Calculated properties

Calculations on orthorhombic Ga<sub>2</sub>Co<sub>3</sub>Ge (Cmmm) with r2SCAN meta-GGA yield an RMS atomic displacement (Co, a axis, 298 K) of 0.078 Å, a u<sub>rms</sub>(Co) along b at 298 K of 0.078 Å, a root mean square atomic displacement (Co, ∥ c, 298 K) of 0.078 Å, an RMS atomic displacement (Ga, a axis, 298 K) of 0.068 Å, a u<sub>rms</sub>(Ga) along b at 298 K of 0.070 Å and a root mean square atomic displacement (Ga, ∥ c, 298 K) of 0.070 Å.

With r2SCAN meta-GGA, we obtain for CaGa2Se2S2 (Cccm) an RMS atomic displacement (Ca, a axis, 298 K) of 0.154 Å, a u<sub>rms</sub>(Ca) along b at 298 K of 0.156 Å, a root mean square atomic displacement (Ca, ∥ c, 298 K) of 0.115 Å, an RMS atomic displacement (Ga, a axis, 298 K) of 0.083 Å, a u<sub>rms</sub>(Ga) along b at 298 K of 0.115 Å and a root mean square atomic displacement (Ga, ∥ c, 298 K) of 0.115 Å.